First-principles data

monoclinic P21/c ZrO$_{2}$ with 1.56% anion-site C doping and 1.56% of O sites vacant for charge compensation, fully relaxed Zr$_{32}$CO$_{62}$ supercell; r2SCAN+rVV10 (remark: not checked against measurements); isotropic aggregate bulk modulus, (K$_{V}$ + K$_{R}$)/2 191 GPa; G$_{H}$ 91 GPa
La/P co-substituted Pca2₁ Hf$_{0.5}$Zr$_{0.5}$O$_{2}$ (La on 3.12% of cation sites, P on 3.12% of cation sites), fully relaxed, single Hf$_{15}$Zr$_{15}$LaPO$_{64}$ SQS; HSE06 (remark: not checked against measurements); isotropic aggregate bulk modulus, (K$_{V}$ + K$_{R}$)/2 191 GPa; G$_{H}$ 96 GPa
Ga/V co-substituted Pca2₁ ZrO$_{2}$ (Ga on 3.12% of cation sites, V on 3.12% of cation sites), fully relaxed, single Zr$_{30}$GaVO$_{64}$ SQS; r2SCAN+rVV10 (remark: not checked against measurements); isotropic aggregate bulk modulus, (K$_{V}$ + K$_{R}$)/2 191 GPa; G$_{H}$ 96 GPa
polar orthorhombic (Pca21) ZrO2 with Mg on 6.25% of the cation sites and Ta on 12.5% of the cation sites, stress-free, one quasi-random Zr26Ta4Mg2O64 cell; r²SCAN (remark: not checked against measurements); isotropic aggregate bulk modulus, (K$_{V}$ + K$_{R}$)/2 185 GPa; G$_{H}$ 99 GPa
polar orthorhombic Hf$_{0.25}$Zr$_{0.75}$O$_{2}$ (space group 29) with cation-site Gd at 6.25% and compensating O vacancies on 1.56% of the O sublattice, fully relaxed, single Zr$_{23}$Hf$_{7}$Gd$_{2}$O$_{63}$ SQS; HSE06 (remark: not checked against measurements); isotropic aggregate bulk modulus, (K$_{V}$ + K$_{R}$)/2 202 GPa; G$_{H}$ 100 GPa
polar orthorhombic Hf$_{0.5}$Zr$_{0.5}$O$_{2}$ (space group 29) with cation-site Li at 6.25% and compensating O vacancies on 4.69% of the O sublattice, fully relaxed, single Hf$_{15}$Zr$_{15}$Li$_{2}$O$_{61}$ SQS; r2SCAN+rVV10 (remark: not checked against measurements; the polar phase is strongly distorted); isotropic aggregate bulk modulus, (K$_{V}$ + K$_{R}$)/2 181 GPa; G$_{H}$ 82 GPa
polar orthorhombic (Pca21) HfO2 with La on 3.12% of the cation sites, Y on 3.12% of the cation sites and compensating vacancies on 1.56% of the O sites, stress-free, one quasi-random Hf30LaYO63 cell; r2SCAN+rVV10 (remark: not checked against measurements); isotropic aggregate bulk modulus, (K$_{V}$ + K$_{R}$)/2 214 GPa; G$_{H}$ 111 GPa
polar orthorhombic (Pca21) Hf0.5Zr0.5O2 with Ta on 12.5% of the cation sites and N on 6.25% of the anion sites, stress-free, one quasi-random Hf14Zr14Ta4O60N4 cell; r²SCAN (remark: not checked against measurements); isotropic aggregate bulk modulus, (K$_{V}$ + K$_{R}$)/2 216 GPa; G$_{H}$ 113 GPa
Hf$_{0.5}$Zr$_{0.5}$O$_{2}$ with the monoclinic P21/c structure, Ho acceptors on 18.8% of the cation sublattice, O-site vacancies (4.69%) providing charge compensation, fully relaxed, single Hf$_{13}$Zr$_{13}$Ho$_{6}$O$_{61}$ SQS; r2SCAN+rVV10 (remark: not checked against measurements); isotropic aggregate bulk modulus, (K$_{V}$ + K$_{R}$)/2 180 GPa; G$_{H}$ 86 GPa